Simulation summary

- TiZnGa (#187): SevenNet-l3i5 (machine-learned potential) formation energy -0.39 eV per atom
- Gd₂O₃ (#12), on the lattice of In2O3: PET-OMat-S (machine-learned potential) lowest optical phonon at the zone centre (negative if imaginary) 54.29 cm⁻¹
- LaH2I (P-3m1), +5.4% shear strain between [11-20] and [0001]: PET-MAD-S 1.6+D3(BJ) (machine-learned potential) (remark: without LO-TO splitting) highest zone-center phonon 1027 cm⁻¹
- Ga₆P₂AsSb₃ (#156), +3.6% uniaxial strain along [0001], other dimensions held: r2SCAN meta-GGA energy relative to the unstrained cell 12.77 meV/atom, uniaxial stress, positive in tension 4.448 GPa
- LiZr₃ (#59): MS-PBEl density of states within about 0.2 eV of the Fermi level 1.028 states/eV per atom
- Sc₃As₂ (#166): HISS (remark: without LO-TO splitting) highest zone-center phonon 271 cm⁻¹
- CaNbO₃ (#140): r2SCAN meta-GGA formation energy -3.03 eV per atom
- In₂AlGaAs₂Sb₂ (#6), -3% biaxial strain in the (001) plane: DFT-LDA calculated band gap 0.00 eV
- Ti2MoNi (Fm-3m): LAK formation energy -0.24 eV per atom
- Ta₂Re₂S₇Se (#156): HSE06+D3(BJ) (remark: doubtful) formation energy -0.83 eV per atom
- ordered Ga₀.₅Al₀.₅N (#129): PBEsol on HSE06 bands + SOC hole mobility at 300 K (in the basal plane) 122.2 cm²/(V s), hole mobility at 300 K (along c) 150.9 cm²/(V s), hole mobility at 300 K (in the strained plane, on average) 122.2 cm²/(V s), hole mobility at 300 K (normal to the strained plane) 150.9 cm²/(V s); vs experiment: Ga0.5Al0.5N (alloy, wurtzite, P63mc): hole mobility 2.7 cm²/(V s) (film, 2.2e+17 carriers per cm³, p-type, Mg-doped, on AlN/sapphire template)
- SnSiC (#164), +1.5% uniaxial strain along [1-100]: SevenNet-0 (machine-learned potential) (remark: without LO-TO splitting) highest zone-center phonon 1214 cm⁻¹
- Ca₂Sc₂O₅ (#12): rigid-ion Morse (force field) (remark: without LO-TO splitting) highest zone-center phonon 780 cm⁻¹
- MnTe2 (P-3m1): r2SCAN+rVV10 formation energy -0.42 eV per atom; vs experiment: MnTe2 (Pa-3): formation enthalpy -125.6 kJ/mol
- TiFeNiAl (#216), +1.5% biaxial strain in the (001) plane: mBEEF density of states within about 0.2 eV of the Fermi level 0.357 states/eV per atom, mean Fermi velocity 3.569 10⁵ m/s, spin polarisation near the Fermi level 90.11 %, largest spin moment on one atom 1.150 μB, energy relative to the unstrained cell 3.639 meV/atom, mean in-plane stress, positive in tension 3.936 GPa
- Na₃Ag₃Sb₂ (#166), +2% uniaxial strain along [0001]: DFT (PBEsol) (remark: without LO-TO splitting) highest zone-center phonon 223 cm⁻¹